DFT results

## GaAlSe<sub>3</sub> (space group R-3c)
MACE-MPA-0 (machine-learned potential) results
bulk modulus: 50 GPa

## Cd<sub>2</sub>ZnSe<sub>3</sub> (space group P3m1)
Stillinger-Weber (force field) results
bulk modulus: 58 GPa

## Cd3SSeTe (space group P3m1), on the lattice of Hg3SSeTe
DFT-PBE results
bulk modulus: 37 GPa

## 4H-Ag, started as P63/mmc
GFN1-xTB (tight binding) results
bulk modulus: 112 GPa
expt.: Ag (phase not stated): bulk modulus 103.6 GPa (293 K, cubic, from single-crystal elastic constants)

## Fe<sub>2</sub>Pt<sub>3</sub>Ni<sub>3</sub> (space group P4mm)
MACE-MPA-0 (machine-learned potential) results
bulk modulus: 224 GPa

## Zn2NCl (space group P3m1)
PBE+D3(BJ) results
bulk modulus: 48 GPa

## ZrAg (space group R-3m)
DFT-PBEsol results
bulk modulus: 104 GPa

## GaAl<sub>2</sub>BN<sub>4</sub> (space group P3m1)
PET-OMAD-S (machine-learned potential) results
bulk modulus: 213 GPa